Calculated properties

According to BEEF-vdW, a (010) film of La3Bi7 (about 13 Å thick, with As for the outermost Bi) has a work function of 3.49 eV.